{"formula": "wurtzite ZnO(0001) with a bridging hydroxyl coverage of 5.6 OH/nm²", "case": "reaction O-H* + Ga(NMe2)3 → O-Ga(NMe2)2* + HNMe2 (first ligand exchange), 1.08 nm² surface cell", "xc": "r2SCAN+rVV10", "remark": "a more strongly bound state lies off this path; the polar slab has an unscreened field", "ZPE(TS) − ZPE(adsorbed state) [eV]": -0.01, "zero-point energy correction to the adsorption energy before reaction [eV]": 0.04}
{"formula": "hydroxylated monoclinic-phase HfO2 (-111), OH site density 2.3 per nm² terminal plus 2.3 per nm² bridging", "case": "reaction O-Zr(C5H5)(NMe2)2* + H2O → O-Zr(C5H5)(NMe2)(OH)* + HNMe2 (co-reactant's ligand exchange; following O-H* + ZrCp(NMe2)3 → O-Zr(C5H5)(NMe2)2* + HNMe2; the grafted Zr is bonded to two O of the surface), 1.31 nm² surface cell", "xc": "r2SCAN+rVV10", "ZPE(TS) − ZPE(adsorbed state) [eV]": -0.08, "ZPE(TS) − ZPE(separated reactants) [eV]": 0.05, "zero-point energy correction to the adsorption energy before reaction [eV]": 0.13, "ΔZPE of reaction (separated reactants → separated products) [eV]": 0.05}
{"formula": "α-cristobalite SiO2(101) terminated by 4.9 non-geminal single silanol groups per nm²", "case": "reaction O-Mn(C5H5)* + H2S → O-Mn(SH)* + CpH (co-reactant's ligand exchange; following O-H* + MnCp2 → O-Mn(C5H5)* + CpH; the grafted Mn is bonded to one O and one OH of the surface), 1.63 nm² surface cell", "xc": "r2SCAN+rVV10", "remark": "the reference surface isn't in its lowest form; the reference surface relaxed to a lower form", "ZPE(TS) − ZPE(adsorbed state) [eV]": -0.09, "ZPE(TS) − ZPE(separated reactants) [eV]": -0.02, "zero-point energy correction to the adsorption energy before reaction [eV]": 0.07, "ΔZPE of reaction (separated reactants → separated products) [eV]": 0.09}
{"formula": "β-Si3N4(0001) surface with 6.0 NH2/nm² and 6.0 NH/nm²", "case": "reaction N-H* + HfCl4 → N-HfCl3* + HCl (first ligand exchange), 1.50 nm² surface cell", "xc": "r2SCAN+rVV10", "ZPE(TS) − ZPE(adsorbed state) [eV]": -0.14, "zero-point energy correction to the adsorption energy before reaction [eV]": 0.05}
{"formula": "amorphous Si2N2O with 1.7 NH2, 3.4 OH and 3.4 NH per nm²", "case": "etch step (*NH)(*O)SiF2 + HF(g) → (*NH)SiF3 + *OH (HF breaking the Si-O back bond; once the site has reacted with 1 HF), at the Si that starts bonded to F at 1.58, F at 1.60, O at 1.62 and N at 1.68 Å, whose 1.62 Å bond breaks, 1.18 nm² cell", "xc": "r2SCAN+rVV10", "remark": "one patch of a glass that a learned potential made; one site of one small amorphous model; the surface is metastable, as it has a lower form", "zero-point vibrational energy (ZPVE) correction to the barrier height from the adsorbed state [eV]": -0.05, "ΔZPE (separated reactants → TS) [eV]": 0.01, "ZPE correction to the reactant adsorption energy [eV]": 0.06}